According to HSE03, ZnGaInO₄ (R3m) has a calculated smallest direct gap of 2.705 eV. As measured, ZnGaInO4 (R-3m) has a band gap of 3.5 eV (single crystal).
According to DFT-HSE06, SrCaTi4O10 (P1) (-3% biaxial strain in the (100) plane) has a calculated smallest direct gap of 4.645 eV, an energy relative to the unstrained cell of 15.29 meV/atom and a mean in-plane stress, positive in tension of -6.192 GPa.
According to DFT (LDA), SnGe4SiN8 (Pm) (+5.4% shear strain between [100] and [010]) has a calculated smallest direct gap of 1.929 eV.
According to DFT-r2SCAN, chalcopyrite ZnSiP2 (I-42d) (-1.6% biaxial strain in the (110) plane) has a calculated smallest direct gap of 1.347 eV. Experimentally, unstrained ZnSiP2 (I-42d) has a smallest direct gap of 3.03 eV (80 K, thermoreflection).
At the HSE12 level, BiScPb₂O₆ (R-3) (uniaxial strain ε = +1.5% along [0001]) shows a calculated smallest direct gap of 3.154 eV.
At the GW (G0W0 from r2SCAN) level, Ga2BPAs2 (Imm2) shows a calculated smallest direct gap of 1.293 eV.
At the mTASK level, ZnCa₂Te₃ (Immm) shows a calculated smallest direct gap of 2.082 eV.
At the DFT-HSE06 level, PbTi3O7 (P21/m) (-1.5% uniaxial strain along [010]) shows a calculated smallest direct gap of 3.593 eV.
According to DFT-PBEsol, CdZrO3 (Pnma) has a calculated smallest direct gap of 2.573 eV.
According to HLE17, Pb₄MgSSe₄ (I4/m) has a calculated smallest direct gap of 1.759 eV.
According to HSE06+D3, C2H6O6 (P21/c) has a calculated smallest direct gap of 5.530 eV.
According to TASK, C₇H₅Br₂NO₂ (P-1) has a calculated smallest direct gap of 3.358 eV.
At the DD-r2SCANH level, half-Heusler TiPtGe (F-43m) (+1.2% shear strain between [001] and [110]) shows a calculated smallest direct gap of 2.303 eV.
At the GW (G0W0 from HSE06) level, Mg2AgGaSeS3 (Cm) shows a calculated smallest direct gap of 3.692 eV.
According to PBE0, GaLaOSe₂ (P4/nmm) has a calculated smallest direct gap of 2.570 eV.
At the HSE06+D3 level, CS14 (R-3m) shows a calculated smallest direct gap of 3.773 eV.